Simulation summary

Si(100)-(2×1), with one F on each dimer atom, etch step F2(g) → F (on a further Si and a further Si) + F (on the site's own Si), with the surface's Si-Si parted (the first reaction of F2 near the Si-Si dimer bond of (*Si)2(*SiF)SiF; biaxially strained by +2%), 1.23 nm² cell by r2SCAN+rVV10 → zero-point energy term in the adsorption energy of the pre-reaction complex 0.02 eV, ZPE correction to the reaction energy (separated reactants → product) 0.05 eV
m-HfO2(-111) fluorinated to 18.3 F per nm², ligand transfer F* + AlCl3 → Cl* + AlFCl2, which hands Cl to a top Hf atom (originally bonded to 5 F and 3 O), 1.31 nm² surface cell by r2SCAN+rVV10 (remark: the starting site has a lower form; the surface is metastable, as it has a lower form) → zero-point energy change upon adsorption prior to reaction 0.04 eV